Simulation summary

crystal	case	theory	result
aqueous-phase [Cd(C<sub>3</sub>H<sub>4</sub>N<sub>2</sub>)<sub>2</sub>(H<sub>2</sub>O)<sub>4</sub>]2+	octahedral, singlet, ligand bound by 2 ring N, protonated at ring N ×2; ligand, in any protonation state: pyrazole	B3LYP-D4/C-PCM with no outer waters	O-H bond distance (most positive H) 0.971 Å; ZPVE 633.1 kJ/mol; CN of Cd 6
[Ni(H<sub>2</sub>PO<sub>4</sub>)<sub>3</sub>(H<sub>2</sub>O)<sub>3</sub>]⁻ dissolved in water	octahedral, triplet, ligand bound by 3 phosphoryl O, protonated at phosphoryl O ×6; ligand, in any protonation state: phosphate	B3LYP-D4/C-PCM with no outer waters	O-H bond distance (most positive H) 0.972 Å; ZPVE 505.7 kJ/mol; CN of Ni 6
[Sn(C<sub>2</sub>H<sub>4</sub>NO<sub>2</sub>)(OH)<sub>5</sub>]2− in water	octahedral, singlet, ligand bound by 1 amine N; ligand, in any protonation state: glycinate	B3LYP-D4/C-PCM with no outer waters	O-H bond distance (most positive H) 0.969 Å; ZPVE 350.4 kJ/mol; CN of Sn 6
[Ge(C<sub>6</sub>H<sub>5</sub>O<sub>3</sub>)(OH)<sub>3</sub>(H<sub>2</sub>O)] species in an aqueous medium	distorted octahedral, singlet, ligand bound by 1 carbonyl O and 1 phenolic O; ligand, in any protonation state: maltolate	B3LYP-D4/C-PCM with no outer waters	O-H bond distance (most positive H) 0.971 Å; ZPVE 438.8 kJ/mol; CN of Ge 6
[Sn(C<sub>2</sub>H<sub>8</sub>N<sub>2</sub>)(OH)]⁺(aq)	distorted trigonal pyramidal, singlet, ligand bound by 2 amine N; ligand, in any protonation state: ethylenediamine	B3LYP-D4/C-PCM with no outer waters	O-H bond distance (most positive H) 0.970 Å; ZPVE 333.7 kJ/mol; CN of Sn 3